DFT results

DD-r²SCAN run on InGaZnO4 [P2/m], substitutional N impurity at the O site next to a substitutional Sn impurity at the In site (NO–SnIn), cation-ordered supercell, global-minimum configuration found per charge state (remark: not checked against measurements) finished: algebraically smallest eigenvalue of Pij, the elastic dipole tensor, in the 0 charge state (positive if the crystal expands) = -1.8 eV, P2 (q = 0), elastic dipole tensor eigenvalue with P1 ≤ P2 ≤ P3 (positive for expansion) = -1.7 eV, maximum eigenvalue of the elastic dipole tensor Pij for q = 0 (positive = expansive) = 1.3 eV
rev-vdW-DF2//r²SCAN+rVV10 run on Co (0001), bare, inhibitor layer of butylphosphonic acid (bound by BuPO3H2 → PC4H10O3* + ½ H2), lateral cell area: 1.47 nm² (remark: r2SCAN+rVV10 missed its lab check on layers' densities and losses) finished: saturation density of molecules, until sites are exhausted or further molecules bind over 1.4 eV more weakly than the first = 5.4 molecules per nm²
RPBE//r²SCAN+rVV10 run on β-ZrF4 (100) facet, reaction Zr* + 4 F* + 2 Sn(acac)2(g) → Zr vacancy + ZrF2(acac)2(g) + 2 SnF(acac)(g) at a top Zr atom (originally bonded to 6 F), lateral cell area of 1.54 nm² (remark: r2SCAN+rVV10 missed its lab check on which materials etch) finished: total reaction energy per atom removed = -0.18 eV
DFT-r2SCAN run on amorphous In-Zn mixed oxide with a molar In-to-Zn ratio of 2:1, O atom (bonded to 2 In and 2 Zn; 3.98 Å from the defect) at an O vacancy holding two H (charge +2; as one H on metal and a hydroxyl; the missing O was bonded to 4 In; nearest metals In at 2.1 Å, In at 2.2 Å, In at 2.7 Å, In at 3.1 Å and In at 3.5 Å) (remark: not checked against measurements; a learned potential made the glass; without the cell's charged background, about 0.2 eV higher per unit of positive charge; with the core hole its sign may differ) finished: O 1s XPS binding energy shift (initial-state approximation) referenced to the mean of all O sites in the defect-free film = -0.28 eV, initial-state oxygen 1s core-electron binding energy minus that of the same atom without the defect = 0.00 eV
HSE06 on r²SCAN+rVV10 geometries run on single-layer SnTe with the SnS-type structure, ε_biaxial = -1%, optimised from a polar initial guess (remark: not checked against measurements) finished: valence band maximum relative to the vacuum above (at 0.80 of the way from Γ to X) = -4.141 eV, conduction band minimum at 0.83 of the way along Γ–Y relative to the top vacuum level = -3.229 eV
B2GP-PLYP-D3(BJ)//ωB97X-D3(BJ) run on gas-phase dissociation AlH2(iPr) → AlH(iPr) + H (remark: not checked against measurements) finished: dissociation energy at 0 K = 3.48 eV
ωB97M-V//ωB97X-D3(BJ) run on the gas-phase silylation MoO2I2 + Si2H6 → MoO2(SiH3)I + SiH3I (remark: not checked against measurements; a species has a lower, rearranged form) finished: ΔH of reaction at 298 K = 28.1 kJ mol⁻¹, ΔGr at 1 bar and 100 °C = 22.1 kJ mol⁻¹, ΔGr at 1 bar and 200 °C = 20.7 kJ mol⁻¹, ΔGr at 1 bar and 300 °C = 19.2 kJ mol⁻¹, ΔGr at 1 bar and 400 °C = 17.8 kJ mol⁻¹
binary-encounter-Bethe (BEB) theory on Hartree-Fock orbitals with an ωB97M-V threshold run on gaseous BCl(NEt2), name: chloro(diethylamido)boron (remark: not checked against measurements) finished: maximum total EI cross section = 17.3 Å², electron ionization (EI) cross-section peak energy = 75 eV
a mean-field microkinetic model on r²SCAN+rVV10//rev-vdW-DF2 (worse than guessing on published processes) run on thermal ALD of Ir on Ir(111) using IrCl3 and SiH4, doses: 10 Pa for 2 s then 100 Pa for 10 s, with 5 s purges (remark: this model missed its lab check; some by-products' volatility is assumed; self-limited growth, with solid Ir3Si favoured) finished: net Ir deposition per ALD cycle at 200 °C = 12 atoms/nm²
ωB97M-V//ωB97X-D3(BJ) run on gas-phase dissociation CoCp(CNMe)⁻ → Co(CNMe) + Cp⁻, CNMe: methyl isocyanide (remark: not checked against measurements; spin-contaminated) finished: 0 K dissociation energy = 2.48 eV
B2GP-PLYP-D3(BJ)//ωB97X-D3(BJ) run on the gas-phase dissociative ionization e⁻ + IrHCl2 → IrCl2 + H⁺ + 2 e⁻ (remark: not checked against measurements) finished: 0 K thermochemical threshold energy = 16.26 eV
harmonic transition-state theory on RPBE//rev-vdW-DF2 run on the reaction CHNH2* → NH2* + CH* on Si-terminated hexagonal MoSi2(10-11) finished: 200 °C forward rate constant, log10(k/s⁻¹) = 6.1, 300 °C forward rate constant, log10(k/s⁻¹) = 7.4, 400 °C forward rate constant, log10(k/s⁻¹) = 8.3, log10 kb (s⁻¹ per site, unit coverages) at 300 °C = -2.2
RPBE on rescaled PBEsol geometries run on WSi2, [1-11] step on the (110) surface, C11b structure, unreconstructed, one layer high, from the vicinal (3 2 -1) surface with terraces 9.8 Å wide, lowest-energy edge termination in PBEsol at midway chemical potentials, whose least coordinated atom is Si with 5 neighbours, stoichiometric (remark: such dipoles came out smaller than the few measured ones) finished: step-edge dipole p_step per unit cell along the step (positive if the work function drops) = -0.209 D
transition-state theory on rev-vdW-DF2//r²SCAN+rVV10 run on bare Ru(0001), reaction Ru(chd)(CO)3 → Ru(chd)(CO)2* + CO* (Ru(chd)(CO)3 = tricarbonyl(1,3-cyclohexadiene)ruthenium) at a full inhibitor layer of butanal (bound by butanal → C4H7O* + ½ H2; 3.8 per nm²), 1.57 nm² cell, gas at 10 Pa (remark: not checked against measurements; an unconfirmed saddle; with estimated vibrations) finished: Arrhenius activation energy Ea with the adsorbed state as initial state, T = 250 °C = 1.23 eV, decadic logarithm of the rate coefficient in s⁻¹ for reaction out of the adsorbed state at 250 °C = -1.7, log10 of the reaction probability per impingement at T = 250 °C = -14.8
HSE06 on r²SCAN+rVV10 geometries run on 4-layer stack of InSe in AbbA BccB CaaC AccA stacking, sites labeled bottom to top, uppercase for anions and lowercase for cations (remark: not checked against measurements) finished: wavefunction weight on layer 1 from the bottom at the conduction band edge Ec = 18 %, wavefunction weight on layer 2 from the bottom at the conduction band edge Ec = 31 %, wavefunction weight on layer 3 from the bottom at the conduction band edge Ec = 32 %, wavefunction weight on layer 4 from the bottom at the conduction band edge Ec = 20 %
optB88-vdW//rev-vdW-DF2 run on Al(CH3CH(CH2)CH3)2Cl adsorbed on Al-terminated θ-CuAl2(001) (remark: the same calculation in rev-vdW-DF2 missed its lab check) finished: ΔE_ads (negative for stable adsorption) = -1.76 eV, E_f (vs. Al(s), CH4(g), HCl(g), H2(g)) = 2.02 eV
optB88-vdW//r²SCAN+rVV10 run on amorphous SiO2 with 4.1×10¹⁴ OH/cm², reaction O-[C3H9Si]* + MoO2Cl2 → O-MoO2Cl* + [C3H9Si]Cl at a full inhibitor layer of hexamethyldisilazane (bound by SiMe3(NHSiMe3) + H* → SiC3H9* + SiC3H11N; 2.8 per nm²), less one molecule per cell,, lateral cell area: 1.45 nm² (remark: not checked against measurements; one patch of a glass that a learned potential made; the slab has a lower form) finished: saddle-point energy relative to the isolated reactants = 0.89 eV, activation energy from the adsorbed state = 1.56 eV, reaction energy from the separated reactants to the adsorbed products = -0.42 eV, net reaction energy with reactants and products at infinite separation = 0.44 eV
HSE06-D3(BJ)//r²SCAN+rVV10 run on 4H-SiC(11-20) with all other sites capped by H, reaction N2(g) → N2* (addition to dangling bonds; one N atom bonds to each site) at two top atoms that surface each other across a trough (bare Si and bare C), 1.07 nm² slab cell (remark: not checked against measurements; one of the step's bonds has already formed) finished: adsorption energy before reaction (negative if bound) = -0.51 eV
optB88-vdW//r²SCAN+rVV10 run on clean (100)-oriented TiN surface, reaction [C4H12NSi]* + Zr(NMe2)4 → NMe2* + [C4H12NSi]Zr(NMe2)3* (Zr(NMe2)4 = tetrakis(dimethylamido)zirconium) at a full inhibitor layer of bis(dimethylamino)dimethylsilane (bound by SiMe2(NMe2)2 → SiC4H12N* + C2H6N*; 1.1 per nm²), lateral cell area: 1.78 nm² (remark: not checked against measurements; a higher saddle may lie on the way; from a constrained structure, not a true saddle) finished: saddle-point energy relative to the isolated reactants = 2.00 eV, activation energy from the adsorbed state = 3.01 eV
rev-vdW-DF2 run on CH3N on Si-terminated NiSi2(111) finished: d_min(N–Si), adsorbate N to surface Si = 1.88 angstrom, d_min(N–Ni), adsorbate N to surface Ni = 2.11 angstrom, C–H bond length in the adsorbate = 1.10 angstrom, C–N bond length in the adsorbate = 1.48 angstrom
r²SCAN + Boltzmann transport with a constant mean free path run on AlB2-type VB2 [P6/mmm], cell and coordinates from the r²SCAN meta-GGA (remark: not checked against measurements) finished: Δρ⊥/ρ0 (orbital, averaged over three axes, Bλ = 100 T·nm) = 0.37 %, Δρ⊥/ρ0 (orbital, averaged over three axes, Bλ = 1000 T·nm) = 17 %, ordinary (orbital) longitudinal magnetoresistance averaged over three axes at a field–mean-free-path product of 100 T nm = 0.17 %, ordinary (orbital) longitudinal magnetoresistance averaged over three axes at a field–mean-free-path product of 1000 T nm = 8.9 %
rev-vdW-DF2 run on reaction Ti(cyclo[CCHCHCHCH])(N(CH3)2)3* → Ti(N(CH3)2)3* + cyclo[CCHCHCHCH]* on Si-terminated C49-TiSi2(021) (axes a < c < b) (remark: this method missed its lab check) finished: activation energy from the adsorbed reactant = 0.85 eV
rev-vdW-DF2 run on elementary step AlHBr2* → AlHBr* + Br* on the Al-terminated (110) surface of γ-TiAl finished: dTS(Al-Br), breaking bond = 3.38 angstrom, magnitude of the imaginary vibrational wavenumber at the saddle point, slab kept rigid = 46 cm-1, total net Bader charge of the adsorbed species in the TS geometry = -1.50 e, zero-point vibrational energy correction to the forward reaction barrier = -0.02 eV
DFT-HSE06 run on wurtzite AlN with Mg on 12.5% of the cation sites and Ge on 12.5% of the cation sites, stress-free, one quasi-random Al36Mg6Ge6N48 cell (remark: this method missed its lab check) finished: theoretical band-gap energy (counting any defect levels) = 3.73 eV
transition-state theory on RPBE//r²SCAN+rVV10 run on Si(100)-(2×1), with one OH and one H on each dimer, and every OH on the same side of the row, reaction O-H* + HfCl4 → O-HfCl3* + HCl (first ligand exchange), 1.18 nm² cell (remark: r2SCAN+rVV10 missed its lab check on barriers) finished: base-10 logarithm of the per-site rate (s⁻¹, per free site) of barrier crossing from the gas at 1 Torr and 300 °C = -6.9, base-10 logarithm of the per-site rate (s⁻¹, per free site) of barrier crossing from the gas at 1 Torr and 400 °C = -5.8
DFT-r2SCAN run on C diffusion along the coincidence interface of Rh(111) with O-terminated α-quartz SiO2(0001), 13:4 lattice match, 13.9° rotation, strains of -1.5% and -1.5% in SiO2 (remark: this method missed its lab check; an idealized interface) finished: activation enthalpy of diffusion in the [-101] direction, including any defect formation enthalpy = 1.15 eV, activation enthalpy of diffusion in the [1-21] direction, including any defect formation enthalpy = 1.15 eV, minimum activation energy over directions, referenced to bulk diffusion = -0.46 eV, activation energy in the easiest direction minus the bulk value, plus the segregation energy = -1.27 eV
r²SCAN on r²SCAN+rVV10 geometries run on bare CoSi2(111) slab whose topmost trilayer is Si–Co–Si, surface Co atom (bonded to 7 Si, and to Si of the adsorbate; 0.4 Å below the adsorbate-free surface's top heavy atom) beside reacted Si2Cl6 (split into Cl5Si2 (on Co) and Cl (on Co and Si)), adsorbate coverage of 0.91 per nm² (remark: other products may be lower) finished: Bader charge on Co in the ground state = -1.03 e, QTAIM charge of Co in the presence of the core hole, including the hole's charge = -0.76 e
RPBE//rev-vdW-DF2 run on PtSi [Pnma], (011) surface, outer planes as cut: Si2/Pt2/Pt2/Si2 at depths of 0.0/0.9/1.2/2.1 Å, axes: 5.7 × 3.6 × 6.0 Å (remark: not checked against measurements) finished: surface energy γ = 0.92 J m-2
DFT-r2SCAN run on Laves phase Mg2Cu3Si (remark: not checked against measurements) finished: (ħω_p,a)² = 21.2 eV², cc component of the squared intraband plasma frequency, (ħω_p,cc)² = 46.0 eV²
HISS run on oxygen vacancy (V_O) in the vicinity of the GeO2/Ge(001) interface, z = 4.9 Å into a-GeO2 (z = 0 at interface 2), bonding neighbors: 2 Ge (remark: one site in one model; a metastable level in HSE06; not converged with the cell's size; the same calculation in HSE06 missed its lab check) finished: Et − Ev (+1/0), Ge = 0.22 eV
r²SCAN ΔSCF on HSE06 geometries run on Hf0.5Zr0.5O2/SiO2/Si(001), Si atom (bonded to 3 O at 1.61 to 1.66 Å and 1 Si at 2.51 Å; 1.2 Å from the defect's centre; 2.4 Å into the amorphous SiO2 from the Si/SiO2 interface at the channel's upper face) at an O vacancy (charge 0; 2.2 Å into the amorphous SiO2 from the Si/SiO2 interface at the channel's upper face) in a stack (remark: atoms' shifts narrowly missed their lab check; one small model of the interface; the frozen core made Si's shifts 12% too large in test molecules; includes this model's interface dipole) finished: Si 2p BE shift (zero at the mean line inside defect-free Si) = 3.09 eV
DFT-r2SCAN run on amorphous multicomponent oxide with In, Ga and Zn cations in a mole ratio of 4:1:1, In atom (bonded to 6 O; 3.61 Å from the defect) at an O vacancy holding one H (charge +1; as H on metal; the missing O was bonded to 2 In, 1 Ga and 1 Zn; nearest metals In at 2.1 Å, Ga at 2.1 Å, In at 2.2 Å, Zn at 2.4 Å and Zn at 3.4 Å) (remark: such values missed their lab check, which had only other elements; a learned potential made the glass) finished: C_Q (e²qQ/h) of ¹¹⁵In = -270 MHz, ηQ = 0.18